Compound  Symmetry  System  Theory  Remark  Result
tetragonal Sc₅Co₄Sb  P4/mmm, tetragonal  nonmagnetic calculation  LDA  -  computed band gap 0.0 eV
cubic Au₂CuSn  Fm-3m, cubic  under 6 GPa  PET-OMat-S (machine-learned potential)  without LO-TO splitting  highest zone-center phonon 134 cm⁻¹
trigonal Ti₃Cr₃C₄  P3m1, trigonal  -  PBEsol  -  volume 11 Å³ per atom
orthorhombic TcPt₃O₆  Cmmm, orthorhombic  (010) in-plane biaxial strain of +1.5%  r²SCAN  -  lattice constant a 6.845 Å; lattice constant b 9.671 Å; lattice constant c 3.477 Å; density 11.24 g/cm³; mean distance to the nearest neighbour 2.028 Å; shortest distance from O to its first shell of neighbours 1.989 Å